Computed values

Task: estimate the r²SCAN+rVV10//rev-vdW-DF2 result for the reaction CH2NH2* → CH2NH* + H* on Ru(10-11) (remark: the same calculation in rev-vdW-DF2 missed its lab check).
Answer: E<sub>TS</sub> − E<sub>IS</sub>, with the adsorbed reactant as initial state 0.81 eV

Task: estimate the optB88-vdW//rev-vdW-DF2 result for the reaction CHCHCC* → C2H2* + C2* on Mo(110) (remark: the same calculation in rev-vdW-DF2 missed its lab check).
Answer: E<sub>TS</sub> − E<sub>IS</sub>, with the adsorbed reactant as initial state 0.30 eV